DFT results

formula  symmetry  system  functional  remark  result
bixbyite In₂O₃  -  Ga replacing In (Ga_{In}), charge +1, spin 1/2, on the In site with 6 O at a mean 2.18 Å, about C1 symmetry, nucleus: In with 6 O at 2.12 to 2.32 Å, 4.85 Å from the atom with the most spin  HSE06  the isotropic part lacks core polarization  principal ¹¹⁵In hyperfine coupling constant of smallest magnitude -60.5 MHz; principal ¹¹⁵In hyperfine coupling constant of intermediate magnitude -64.4 MHz; principal ¹¹⁵In hyperfine coupling constant of largest magnitude -64.7 MHz
Hf(OEt)4 adsorbed on 4H-SiC(0001), with one OH on each top Si atom  -  coverage 0.56 per nm², reacted: HfC8H21O4 (with H from the surface, on O)  RPBE-D3//r²SCAN+rVV10  not checked against measurements; an idealized termination; counts from the monomer, though the vapour can be largely dimers; other products may be lower  energy change on reactive adsorption of the gas-phase molecule (negative if exothermic) -1.41 eV
InGaZnO₄ in the amorphous state  -  O atom (neighbours Ga at 2.05 Å (which has 6 O), In at 2.11 Å (6 O), In at 2.15 Å (3 O), In at 2.25 Å (5 O); 2.14 Å from the defect) at an O vacancy (charge 0; the missing O was bonded to 3 In and 1 Ga; nearest metals In at 1.7 Å, In at 2.2 Å, Ga at 2.2 Å, In at 2.3 Å and Ga at 3.5 Å)  LAK ΔSCF on r²SCAN geometries  not checked against measurements; a learned potential made the glass; it may ionize in a larger cell  ΔEB(O 1s) with respect to the pristine-film O average -0.45 eV
free-standing HfO₂ slab (parent phase: polar orthorhombic Pca21, orientation: (011), cation layers: 8)  -  polar c axis, 3 O replaced with F (2 F per O) on each face of a 37 Å² surface cell  r²SCAN+rVV10  not checked against measurements  mean nearest-neighbor cation–anion distance in cation layer 7 from the polarization's positive face 2.131 angstrom; mean nearest-neighbor cation–anion distance in cation layer 8 from the polarization's positive face 2.050 angstrom
Al₃Sc  Pm-3m  randomly placed Sc atoms on Al sites, c = 2.9/100 per lattice site, or 4% relative to Al sites only  PBEsol  -  d_min(Sc–Sc) 2.92 angstrom; shortest Sc–Al distance 2.81 angstrom; d_min(Al–Al) 2.83 angstrom
clean AlN(10-10)  -  surface Al atom (bonded to 3 N; 0.9 Å below the adsorbate-free surface's top heavy atom) beside reacted NF3 (split into N (on N) and 3 × F (on Al)), adsorbed at an areal density of 1.08/nm²  r²SCAN ΔSCF on r²SCAN+rVV10 geometries  its lab check passed, but had no case like this; its calibration, in a metal, may not carry over; other products may be lower  BE(Al 2p3/2) relative to E_vac of the surface prior to adsorption (single-line experimental calibration) 78.23 eV
cubic diamond (C)  -  N–As complex (N_{C}–As_{C}), ground-state configuration in each charge state  DD-r²SCAN  -  relaxation volume of the defect with charge 0 12.3 Å3; (dE_f/dε_∥)_min over orientations, (001) biaxial strain, tension positive, q = 0 -790 meV/%; (dE_f/dε_∥)_max over orientations, (001) biaxial strain, tension positive, q = 0 -351 meV/%; dE_f/dε for uniaxial stress ∥ [110] (ε > 0 in tension, q = 0, min. over orientations) -516 meV/%; strain derivative of the defect formation energy for uniaxial stress along [110] (tensile strain positive), charge state 0, maximum over defect orientations -90 meV/%
dissociation of adsorbed N(CH₃)₂ into adsorbed CH₃NCH₂ and an adsorbed H atom on Ni-terminated δ-Ni₂Si(100) (axes b < a < c)  -  -  harmonic transition-state theory on optB88-vdW//rev-vdW-DF2  the same calculation in rev-vdW-DF2 missed its lab check on barriers  log10(kf/s⁻¹) at 200 °C 6.1; log10(kf/s⁻¹) at 300 °C 7.5; log10(kf/s⁻¹) at 400 °C 8.4; log₁₀(k_−1/s⁻¹), reverse step, per site with θ = 1 for each reacting adsorbate, T = 300 °C 8.6
amorphous Al2O3 with 7.2 OH per nm²  -  reaction OH* + PhPO3H2 → C6H6O3P* + H2O (PhPO3H2 = phenylphosphonic acid), 1.11 nm² cell, gas at 10 Pa  transition-state theory on ωB97M-V//r²SCAN+rVV10  r2SCAN+rVV10 missed its lab check on sticking probabilities; includes a surface proton's move; one patch of a glass that a learned potential made; the slab has a lower form; with estimated vibrations  Arrhenius activation energy at 250 °C, relative to the adsorbed state 0.47 eV; decadic logarithm of the rate coefficient in s⁻¹ for reaction out of the adsorbed state at 250 °C 9.7
wurtzite GaN  P63mc  interstitial H, charge 0, spin 1/2, about C3v symmetry, nucleus: Ga with 4 N at 1.94 to 1.95 Å, 4.06 Å from the atom with the most spin, mean of 3 alike  PBEsol on HSE06 geometries  this charge is never the stable one  CQ(⁶⁹Ga) 2.41 MHz; Voronoi spin population of the atom 0.015 electrons
CaTiO₃ in the perovskite structure with 1 Y and 1 F substituting for Ti and O, respectively, per 8 f.u.  -  minimum-energy configuration among those examined, symmetry P1, at zero applied stress  r²SCAN+rVV10  not checked against measurements  average bond length at the Ca sites 2.441 angstrom; min. Ca bond length 2.272 angstrom; Ca-site ECoN 7.1; maximum displacement d_max of Ca from its ideal site 0.35 angstrom; average bond length at the Ti sites 1.944 angstrom; min. Ti bond length 1.787 angstrom
reaction Mo(acac)3(g) + 7/3 BH3(g) → Mo(s) + 7/3 BH2OC(CH3)(CHC(CH3)(O))(g) + 4/3 C2H4(g) + 2/3 CO2(g) + 5/6 H2(g)  -  acac: acetylacetonate  ωB97M(2) with measured sublimation enthalpies  the same calculation in ωB97M-V missed its lab check  ΔH_rxn(298 K) -2.91 eV
near-interface oxygen vacancy in a-HfO₂/a-InGaZn₄O₇  -  1.8 Å into the amorphous HfO2 from interface 1, total charge +2, reaction: H in the O vacancy + H on a nearby anion → the vacancy + H2  HSE06 + transition-state theory with a kT/h prefactor  one path at one site in one model; may include a change elsewhere in the stack; not checked against measurements  log10 of the reverse-reaction rate per second with zero-point vibrational energy correction, 125 °C 2.4; log10 of the reverse-reaction rate per second with zero-point vibrational energy correction, 400 °C 6.9
CH₃C(CH₂)N(ads) → CH₃C(CH)N(ads) + H(ads) on the W(110) surface  -  -  optB88-vdW//rev-vdW-DF2  not checked against measurements  reaction energy with each species adsorbed separately -0.54 eV
a 3-atom Ru cluster on bare InP(110)  -  lowest form found, including any reaction with the surface  rev-vdW-DF2  the same calculation in r2SCAN+rVV10 missed its lab check; an atom lies within the surface; it reacts with the surface, and a lower structure may well be missing  cluster binding energy per atom vs. separated adatoms on the surface (positive = bound) 1.26 eV; per-atom energy with the bulk metal as zero 0.97 eV; binding energy per atom relative to free atoms (positive = bound) 6.19 eV
dried amorphous SiO2, with strained, exposed Si and 1.4 free OH per nm²  -  reaction O-H* + HfCl4 → O-HfCl3* + HCl at a full inhibitor layer of aniline (bound by aniline → C6H6N* + H*; 1.4 per nm²), 1.45 nm² cell  optB88-vdW//r²SCAN+rVV10  not checked against measurements; one patch of a glass that a learned potential made; the slab has a lower form  transition-state energy referenced to the reactants at infinite separation -0.61 eV; transition-state energy relative to the adsorbed state 0.57 eV; ΔETS, inhibited minus uninhibited surface, each at its best site -0.19 eV; reaction energy to the adsorbed products, relative to the separated reactants -1.09 eV; energy of the separated products relative to the separated reactants -0.57 eV